{"compound": "bare Mo(110)", "system": "surface Mo atom (bonded to 10 Mo, and to S of the adsorbate; 0.1 Å above the adsorbate-free surface's top heavy atom; one of 2 alike) beside intact adsorbed H2S, coverage 0.89 per nm²", "method": "RPBE ΔSCF on r2SCAN+rVV10 geometries", "remark": "at best metastable, as a reacted form is lower", "E_B(Mo 3d5/2) (E_F = 0, calibrated to one experimental line) [eV]": 227.71, "Mo 3d5/2 core-level shift with respect to the substrate line [eV]": -0.19}